Formula, System, Functional, Result
gaseous TiI2⁺, "doublet, cation of: titanium diiodide", ωB97X-D3(BJ), distance from central Ti to ligand I 2.450 Å; angle between two Ti–I bonds 118 °
intermediate in the gas-phase ligand-exchange reaction TiI4 + Al(C2H5)3 → Ti(C2H5)I3 + Al(C2H5)2I, "total spin 0, having both the existing and the new bonds", ωB97X-D3(BJ), Ti-I internuclear distance for the bond broken in going from reactants to products 2.86 Å; Mayer bond order of the Ti–I bond broken in the reaction 0.64; Al-C internuclear distance for the bond broken in going from reactants to products 2.02 Å; Mayer bond order of the Al–C bond broken in the reaction 0.67; Ti-C internuclear distance for the bond formed in going from reactants to products 2.46 Å; MBO of the Ti–C bond that forms in the reaction 0.49
the gas-phase insertion TiI4 + SiCl2 → Ti(SiCl2I)I3, -, ωB97X-D3(BJ), length of the reacting Ti–I bond in the first reactant 2.49 Å; Ti–I Mayer bond order in the first reactant (reacting bond) 1.33; Hirshfeld partial charge on the Ti atom of the first reactant 0.17 e
homogeneous gas reaction in which TiF4 and SiH2I2 swap ligands to yield TiF3I and SiH2FI, -, ωB97X-D3(BJ), r(Ti–I) for the bond formed in the first product 2.52 Å; first-product Mayer bond order for the newly created Ti–I bond 1.19; Hirshfeld partial charge on the Ti atom of the first product 0.66 e; length of the newly formed Si–F bond in the second product 1.60 Å; Mayer bond order (MBO) of the newly formed Si–F bond in the second product 1.11; Hirshfeld atomic charge of Si in the second reaction product 0.39 e
intermediate (IM) formed from TiI4 and SiH2 en route to the insertion product Ti(SiH2I)I3 in the gas phase, "total spin 0, having both the existing and the new bonds", ωB97X-D3(BJ), Ti-I internuclear distance for the bond broken in going from reactants to products 2.78 Å; Mayer bond order of the Ti–I bond broken in the reaction 0.62; Ti-Si internuclear distance for the bond formed in going from reactants to products 2.66 Å; MBO of the Ti–Si bond that forms in the reaction 0.57; Si-I internuclear distance for the bond formed in going from reactants to products 2.55 Å; MBO of the Si–I bond that forms in the reaction 0.85
the transition state of the gas-phase ligand exchange TiI4 + TiCl4 → TiClI3 + TiCl3I, "singlet path, step 1 of 2", ωB97X-D3(BJ), Ti-I internuclear distance for the bond formed in going from reactants to products 3.17 Å; MBO of the Ti–I bond that forms in the reaction 0.28
product adduct of the vapor-phase abstraction step TiI4 + SiH3 → TiI3 + SiH3I, in the doublet electronic state, ωB97X-D3(BJ), Ti-I internuclear distance for the bond broken in going from reactants to products 2.74 Å; Mayer bond order of the Ti–I bond broken in the reaction 0.58; Si-I internuclear distance for the bond formed in going from reactants to products 2.47 Å; MBO of the Si–I bond that forms in the reaction 0.97
homogeneous gas reaction in which TiI4 and SiCl4 swap ligands to yield TiClI3 and SiCl3I, -, ωB97X-D3(BJ), "length of the reacting Ti–I bond in the first reactant 2.49 Å; Ti–I Mayer bond order in the first reactant (reacting bond) 1.33; Hirshfeld partial charge on the Ti atom of the first reactant 0.17 e; reacting Si-Cl bond distance in reactant 2 2.02 Å; Mayer bond order (MBO) of the reactive Si–Cl bond in the second reactant 1.25; q(Si) (Hirshfeld, second reactant) 0.34 e"
gaseous TiI3⁺, "singlet, cation of: titanium triiodide", ωB97X-D3(BJ), distance from central Ti to ligand I 2.429 Å; angle between two Ti–I bonds 111 °
complex formed between TiI4 and SiCl3 prior to the gas-phase abstraction yielding TiI3 and SiCl3I, in the doublet electronic state, ωB97X-D3(BJ), Ti-I internuclear distance for the bond broken in going from reactants to products 2.51 Å; Mayer bond order of the Ti–I bond broken in the reaction 1.26; Si-I internuclear distance for the bond formed in going from reactants to products 3.22 Å; MBO of the Si–I bond that forms in the reaction 0.14
intermediate in the gas-phase ligand-exchange reaction TiI4 + TiCl4 → TiClI3 + TiCl3I, "total spin 0, having both the existing and the new bonds", ωB97X-D3(BJ), Ti-I internuclear distance for the bond formed in going from reactants to products 2.70 Å; MBO of the Ti–I bond that forms in the reaction 0.81
TS of the protolysis TiI4(g) + (CH3)3CNH2(g) → Ti((CH3)3CNH)I3(g) + HI(g), along the singlet reaction coordinate, ωB97X-D3(BJ), interatomic distance R(Ti-I) of the cleaving bond 3.86 Å; Ti-I Mayer bond order (breaking bond) 0.16; interatomic distance R(H-N) of the cleaving bond 1.38 Å; H-N Mayer bond order (breaking bond) 0.27; forming Ti–N bond length 1.93 Å; Mayer bond order of the forming Ti-N bond 0.96